According to r²SCAN, Ru on Ga's site in luzonite Ga3AlAs4 (space group P-43m) (an ordered alloy) (remark: this charge state isn't settled) has a Ru–As nearest-neighbour bond length for charge -1 of 2.41 Å and a distance of the Ru atom from the lattice site, charge -1 of 0.01 Å.